First-principles data

Crystal & Space group & Case & Functional & Result \\
\hline
Ta$_2$Co & I4/mcm & Ni$_{Co}$ center, 1 in 8 & r2SCAN & N(E) within ~0.4 eV of E$_F$ 0.859 states/eV per atom \\
Co2Cu5 & Immm & - & r2SCAN & N(E) within ~0.4 eV of E$_F$ 0.595 states/eV per atom; spin polarization near the Fermi level -53.01 %; maximum local spin moment 1.941 μB \\